DFT results

trigonal Ti2NiCN2 (space group P3m1, trigonal); PBEsol; calculated bandgap: 0.00 eV
Sn3Si7 (space group R3m), -3% biaxial strain in the (0001) plane; r²SCAN; calculated bandgap: 0.00 eV